{"formula": "NiCu6Zn12", "sg": "R-3", "xc": "DFT-r2SCAN", "main component V_zz of the EFG tensor at Ni [×10²¹ V/m²]": 4.57, "nickel electric field gradient (EFG) asymmetry parameter": 0.00, "size of the Ni NMR quadrupolar coupling C_Q [MHz]": 17.9, "highest zero-field quadrupole resonance frequency of the Ni nuclei [MHz]": 8.94, "main component V_zz of the EFG tensor at Cu [×10²¹ V/m²]": 2.76, "copper electric field gradient (EFG) asymmetry parameter": 0.95}
{"formula": "BaDyCo4O7", "sg": "Cmc21", "xc": "r²SCAN+U", "main component V_zz of the EFG tensor at Ba [×10²¹ V/m²]": -12.5, "barium electric field gradient (EFG) asymmetry parameter": 0.59, "size of the Ba NMR quadrupolar coupling C_Q [MHz]": 71.1, "highest zero-field quadrupole resonance frequency of the Ba nuclei [MHz]": 37.6}